DFT results

formula & space group & method & remark & result \\
\hline
CuAu-ordered CuInS2 & P-4m2 & r2SCAN & - & energy to give off solid S 1.14 eV per S atom; mass that the first step gives off as S 13.2 % \\
sulvanite VCu₃S₄ & - & r2SCAN & - & energy to give off solid S 1.01 eV per S atom; mass that the first step gives off as S 23.1 % \\
InSiS₃ & P3̄1m, trigonal & r2SCAN & the crystal is unstable & energy to give off solid S 1.11 eV per S atom \\
CuPS & Pnma, orthorhombic & r2SCAN & the crystal is unstable & energy to give off solid S 0.47 eV per S atom \\
RuPS & P2₁3, cubic & r²SCAN+rVV10 & the crystal is unstable & energy to give off solid S 0.15 eV per S atom \\
mercury cadmium sulfide (HgCd₄S₅) & R3m, rhombohedral & r2SCAN & the crystal is unstable & energy to give off solid S 0.39 eV per S atom \\